LuScO3 (lutetium scandate) (space group Pnma, orthorhombic) | DFT-HSE06 | volume per atom 11.9 Å3/atom
NaO (space group Cmce), (110) surface, 8.6 Å film | N12-SX | electron affinity (EA) 1.08 eV
Sc7As2Te2 (space group Imm2, orthorhombic), neutral tellurium self-interstitial, 33-atom cell, from the pure elements | TM (remark: doubtful: it includes the strain energy of another functional's geometry) | formation energy -0.29 eV
Sr3SiO5 (space group P4/ncc), H substituting for O (5-fold site), 1 in 20 | DFT-HSE06 | calculated largest spacing between adjacent energy levels near the Fermi level 4.256 eV | calculated electronic gap between occupied and empty levels 0.609 eV | cell spin magnetic moment 1 μ_B | maximum local spin moment 0.069 μ_B
Pt5AlSn (space group P4/mmm, tetragonal), neutral antisite platinum on the tin sublattice, 28-atom cell | DFT-r2SCAN | DOS within ~0.4 eV of EF 0.611 states/eV per atom
Zn4Ag3 (space group I4/mmm, tetragonal) | vdW-DF3-opt1 | DOS within ~0.4 eV of EF 0.240 states/eV per atom
NbIrNiZn (space group I-4m2, tetragonal), aluminum replacing nickel, 1 in 8 | DFT-r2SCAN | length of lattice vector a 3.920 Å | c-axis lattice parameter 7.314 Å | mean distance between the dopant and its 12 nearest neighbours 2.739 Å | per-atom volume change ΔV/V0 0.983 %
SnSi6C2Ge5 (space group P1, triclinic), arsenic replacing germanium (site 1 of 5), 1 in 10 | HSEsol | DOS within ~0.4 eV of EF 0.107 states/eV per atom
Na2PdH4 (space group I4/mmm, tetragonal), neutral sodium-site vacancy, 28-atom cell | DFT-HSE06 | calculated largest spacing between adjacent energy levels near the Fermi level 3.105 eV | calculated electronic gap between occupied and empty levels 0.000 eV | cell spin magnetic moment 1 μ_B | maximum local spin moment 0.195 μ_B
CaCrNiAs2 (space group I-4m2, tetragonal), copper replacing chromium, 1 in 5 | PBEsol+DMFT | largest paramagnetic-state d-shell local moment at long times 1.796 μ_B | max. instantaneous d moment 2.687 μ_B
ZrCuAl (space group P-6m2, hexagonal), neutral boron in an interstitial position, 36-atom cell, from the pure elements | PET-MAD-S 1.6 (machine-learned potential) | formation energy -0.14 eV
Ba2Pt3AuGa4 (space group P-4m2, tetragonal), iridium replacing platinum (4-fold site), 1 in 12 | DFT-HSE06 | energy of substitution 1.10 eV
TiPtCo2 (space group P21/m, monoclinic) | DFT-PBEsol | volume per atom 12.6 Å3/atom
Cs4IrS2O2 (space group P-1, triclinic) | WC | total magnetic moment per atom 0.11 μB/atom
Ti4Ir7Si6 (space group Im-3m, cubic), niobium replacing titanium, 1 in 8 | DFT-r2SCAN | energy of substitution 1.27 eV
Mg2Pd (space group I4/mcm, tetragonal), (1 0 1)-oriented surface, 4.2 Å film | DFT-r2SCAN (remark: doubtful) | DOS within ~0.2 eV of EF 0.428 states/eV per atom
In8P5As3 (space group P3m1) | DFT-PBEsol | calculated electronic gap between occupied and empty levels 0.171 eV
V2WMo2 (space group R-3m, rhombohedral), (10-11)-oriented surface, 7.2 Å film | DFT-r2SCAN | DOS within ~0.2 eV of EF 1.026 states/eV per atom
orthorhombic yttrium nickelate, (1 0 0)-oriented surface, 5.5 Å film | r²SCAN+rVV10 | total magnetic moment per atom 0.20 μB/atom
BaCa2Au2 (space group Cmc21, orthorhombic), rubidium replacing barium, 1 in 6 | GAM | DOS within ~0.4 eV of EF 0.683 states/eV per atom
Rb2AuCuTe2 (space group C2/m, monoclinic) | PET-OMAD-S (machine-learned potential) | lowest zone-center optical phonon frequency (negative if imaginary) 16.17 cm^-1
AlGa3Se4TeS (space group Pm) | DFT-HSE06 | ΔHf -0.73 eV/atom
Zn3GeSb4 (space group I-42m, tetragonal), neutral antisite antimony on the zinc sublattice (site 1 of 2), 32-atom cell, from the pure elements | DFT-PBEsol | formation energy -0.19 eV
YHfCoAs2 (space group P63mc, hexagonal), (11-20)-oriented surface, 8.0 Å film | HISS+SOC | calculated lowest direct bandgap 0.703 eV
La2PdGa (space group P4/mmm, tetragonal), (1 1 0)-oriented surface, 10.3 Å film | DFT-HSE06 (remark: doubtful) | DOS within ~0.2 eV of EF 0.594 states/eV per atom
Zr3Ti2Ag (space group P4/mmm, tetragonal) | WC | DOS within ~0.4 eV of EF 1.118 states/eV per atom
Sc4Ge3 (space group I-43d, cubic), tin replacing germanium, 8.33% Sn | HISS | DOS within ~0.4 eV of EF 0.372 states/eV per atom
BaHCl (space group P4/nmm) | PBEsol+SOC | calculated band gap 3.02 eV
AuInTe2, neutral gold-site vacancy in a sheet, 32-atom cell, from the pure elements | vdW-DF-C09 (remark: doubtful: it includes the strain energy of another functional's geometry) | formation energy 0.12 eV
Sc8Ta (space group I4/mmm, tetragonal), (0 0 1)-oriented surface, 6.7 Å film | DFT-r2SCAN | DOS within ~0.2 eV of EF 1.845 states/eV per atom
μ-phase Ta7Fe6, (10-11)-oriented surface, 8.4 Å film | DFT-r2SCAN | total magnetic moment per atom 1.04 μB/atom
Co3Pt4Ni (space group I4/mmm, tetragonal) | DFT-PBEsol | DOS within ~0.4 eV of EF 1.212 states/eV per atom | spin polarization near the Fermi level -48.76 % | maximum local spin moment 1.909 μ_B